Simulation summary

A neutral S-on-Se antisite defect in selenium disulphide in C2, No. 5 (24-atom host supercell) was studied in HSE06@PBE, where its computed E_LUMO − E_HOMO equals 2.049 eV.
Within PBE+D3(BJ), Tl6Al4Ga2S3Se9 in Cm, No. 8 is found to have a ρ of 5.869 g/cm³, a mean nearest-neighbour distance of 2.547 angstrom, a unit cell dimension a of 6.727 angstrom, a length of lattice vector b of 11.65 angstrom, a cell parameter along the c axis of 16.46 angstrom and a β (conventional cell) of 90.03 deg.